DFT results

We ran DFT-PBEsol on cubic Mo<sub>4</sub>ZrTa [#216] and found that its electronic density of states near the Fermi level (within about 0.2 eV) is 0.672 states/eV per atom, its shear modulus (VRH average) is 63.27 GPa, its E<sub>VRH</sub> is 173.7 GPa, its elastic constant C<sub>11</sub> is 296.5 GPa, its elastic constant C<sub>12</sub> is 191.7 GPa and its elastic constant C<sub>44</sub> is 71.77 GPa.

When monoclinic GeTaSi<sub>2</sub>C<sub>3</sub>Sn [#8] is calculated with DFT-r2SCAN, the frequency of the lowest Γ-point optical mode (negative values denote imaginary frequencies) is 116.8 1/cm.